- orthorhombic Na2PdBr3Cl in Amm2: PBEsol ρ 3.836 g/cc, mean nearest-neighbor separation 2.539 Å, cell length a 3.826 Å, b lattice parameter 9.391 Å, average Na-site bond length (8 nearest neighbors) 3.124 Å